Calculated properties

crystal	space group	system	theory	result
B2 TiIr	-	-	hybrid DFT (HSE06)	DOS within ~0.2 eV of E_F 1.464 states/eV per atom; total energy with respect to the Cmmm structure 208.4 meV/atom
TiS	P63/mmc	-1.6% biaxial strain in the (10-10) plane	r2SCAN+rVV10	calculated band gap E_g 0.00 eV